First-principles data

r2SCAN gives Cs2AgAuS2 (Ama2, #40) (remark: doubtful: it includes the strain energy of another functional's geometry) an energy relative to the P-6m2 order with 0% unlike pairs of 2.637 meV/atom. r²SCAN+D3(BJ) gives ordered W0.5Mo0.5Se2 (P-6m2, #187) (50% unlike-species pairs, P-6m2 ordering) an energy relative to the P-6m2 order with 0% unlike pairs of -1.294 meV/atom.